Computed values

Crystal & Theory & Result \\
\hline
NaScO₂(0001) [R3̄m]/MoSe₂(0001) [P6₃/mmc] interface & r2SCAN+rVV10 with HSE06 band edges & hole barrier from NaScO₂ into MoSe₂ 0.0751 eV; electron barrier from MoSe₂ into NaScO₂ 4.46 eV \\
Hf₂N₂S(0001) [P3̄m1]/6H SiC(0001)A interface, lattice match 2 & r2SCAN+rVV10 with HSE06 band edges & hole barrier from Hf₂N₂S into SiC 0.684 eV; electron barrier from SiC into Hf₂N₂S -0.481 eV \\
Re(101̄0) [P6₃/mmc]/MgTe₂O₅(010) [Pbcn] & r2SCAN+rVV10 & minimum interfacial distance 1.78 angstrom; dipole-induced potential shift at the interface -0.451 eV \\
PtIn₂(110) [Fm3̄m]/ZnS(110) [F4̄3m] & r2SCAN+rVV10 & minimum interfacial distance 2.48 angstrom; dipole-induced potential shift at the interface -0.311 eV \\
Cu(100) [Fm3̄m]/K₂S(110) [Fm3̄m], lattice match 3 & r2SCAN+rVV10 & minimum interfacial distance 2.46 angstrom; dipole-induced potential shift at the interface 2.70 eV \\
P-3m1 ZrS2(0001) on R-3 ZnTiO3(0001) & r2SCAN+rVV10 & interface separation energy 0.415 J m-2; minimum interfacial distance 2.63 angstrom; dipole-induced potential shift at the interface -0.541 eV \\
P-3m1 CaCd2Sb2(0001) on P42/mnm SnO2(100) & r2SCAN+rVV10 & interface separation energy 0.665 J m-2; minimum interfacial distance 2.28 angstrom; dipole-induced potential shift at the interface -1.45 eV \\
CuAu(101)–Cu₂O(111) interface & r2SCAN+rVV10 & interfacial distance 1.91 angstrom \\